{"compound": "SrTaNO2", "space_group": "C2/m, No. 12", "system": "neutral Ta vacancy (VTa) (site 2 of 3), 40-atom simulation cell, with respect to the elemental phases", "method": "PBEsol", "formation energy E_f [eV]": 14.49}
{"compound": "Si3Ge3N8", "space_group": "C2", "method": "r2SCAN", "me* [mₑ]": 0.37}
{"compound": "CrSi2 (chromium disilicide)", "space_group": "P6422, No. 181", "system": "(0001)-oriented surface, film 12.7 angstroms in thickness", "method": "PBEsol", "remark": "doubtful: it includes the strain energy of another functional's geometry", "surface energy γ [J m⁻²]": 2.14}
{"compound": "GeSb (germanium antimonide)", "space_group": "Fm-3m, No. 225", "system": "(001)-oriented surface, film 14.3 angstroms in thickness", "method": "optB88-vdW", "density of states within about 0.2 eV of the Fermi energy [states/eV per atom]": 0.468}